Simulation summary

Formula; System; Method; Remark; Ga 2p XPS binding energy shift vs. the mean over Ga atoms in the defect-free film [eV]
a-In–Ga–Zn–O with cation ratio In:Ga:Zn = 2:3:1; "Ga atom (neighbours O at 1.84, 1.84 and 1.85 Å; H at 1.62 Å; nearest metal Ga at 3.11 Å; 1.62 Å from the defect) at an O vacancy holding one H (charge +1; as H on metal; the missing O was bonded to 1 In and 2 Ga; nearest metals Ga at 1.8 Å, In at 2.2 Å, Ga at 2.5 Å, Ga at 3.4 Å and Ga at 3.8 Å)"; r²SCAN ΔSCF; "not checked against measurements; a learned potential made the glass; without the cell's charged background, about 0.2 eV higher per unit of positive charge"; -0.16